formula, symmetry, system, method, result
Sr2RuPbO6, "P4/mmm, #123", -, SevenNet-l3i5 (machine-learned potential), frequency of the lowest Γ-point optical mode (negative values denote imaginary frequencies) -175.2 cm⁻¹
ScHfCu2, "P4/mmm, #123", uniaxially strained by +1% along [100], r2SCAN meta-GGA, frequency of the lowest Γ-point optical mode (negative values denote imaginary frequencies) 105.7 cm⁻¹
LiInO2, "I4_1/amd, #141", under biaxial strain of -2.4% in the (001) plane, PET-MAD-S 1.6 (machine-learned potential), frequency of the lowest Γ-point optical mode (negative values denote imaginary frequencies) 141.2 cm⁻¹
SnGe2S3, "Immm, #71", -, WC, frequency of the lowest Γ-point optical mode (negative values denote imaginary frequencies) -108.4 cm⁻¹
kawazulite (Bi2SeTe2), -, -, rev-vdW-DF2, frequency of the lowest Γ-point optical mode (negative values denote imaginary frequencies) 38.03 cm⁻¹
marcasite-type RuSb2, -, under biaxial strain of -1% in the (001) plane, rev-vdW-DF2, frequency of the lowest Γ-point optical mode (negative values denote imaginary frequencies) 89.07 cm⁻¹
Na2O, Fm-3m, "+2.4% biaxial strain in the (110) plane, other dimensions held", DFT (PBEsol), frequency of the lowest Γ-point optical mode (negative values denote imaginary frequencies) 220.3 cm⁻¹; ε∞ (isotropic average) 3.325; zero-frequency electronic refractive index (directional average) 1.823
ordered ZnSn0.5Ge0.5O3, "R3, #146", -, SevenNet-0 (machine-learned potential), frequency of the lowest Γ-point optical mode (negative values denote imaginary frequencies) 106.4 cm⁻¹